Q: What does DFT-PBEsol give for C1 Hf1 O1 Zr1 [P4/mmm] (at the lattice parameters of HfZrCN)?
A: The density of electronic states g(E) within roughly 0.2 eV on either side of the Fermi level is 0.351 states/eV per atom and the ⟨v<sub>F</sub>⟩ is 7.610 10⁵ m/s.